{"formula": "Pd4VTa5", "sg": "Cmmm", "xc": "rev-vdW-DF2", "remark": "doubtful: it includes the strain energy of another functional's geometry", "energy of formation [eV/atom]": -0.28}
{"formula": "Co3HfB", "sg": "Pm-3m", "xc": "RPA@r2SCAN", "energy of formation [eV/atom]": -0.31}
{"formula": "HfTiGe2Si2", "sg": "C2", "xc": "DFT (PBEsol)", "energy of formation [eV/atom]": -0.55}
{"formula": "CoNiZn2", "sg": "P4/mmm", "xc": "hybrid DFT (HSE06)", "energy of formation [eV/atom]": -0.22}
{"formula": "Co4RhV", "sg": "F-43m", "xc": "OFR2", "remark": "doubtful: it includes the strain energy of another functional's geometry", "energy of formation [eV/atom]": -0.05}
{"formula": "ScNaO2", "sg": "R-3m", "xc": "DFT (PBEsol)", "energy of formation [eV/atom]": -2.68}
{"formula": "V2HfC2N", "sg": "P3m1", "xc": "DFT (PBEsol)", "energy of formation [eV/atom]": -0.89}
{"formula": "CdSrBa2S4", "sg": "P2/m", "xc": "MACE-MPA-0 (machine-learned potential)", "energy of formation [eV/atom]": -1.64}